Simulation summary

- ZrO2(-111) (monoclinic, clean surface), surface Zr atom (bonded to 6 O, and to C of the adsorbate; 0.9 Å below the adsorbate-free surface's top heavy atom) beside intact adsorbed ZnEt2, adsorbed at an areal density of 0.75/nm²: r2SCAN ΔSCF on r2SCAN+rVV10 geometries (remark: its lab check passed, but had no case like this; its calibration, in a metal, may not carry over; less sure for a transition metal in a compound) core-level Zr 3d5/2 binding energy (from the vacuum level of the adsorbate-free surface, calibrated to one measured line) 186.70 eV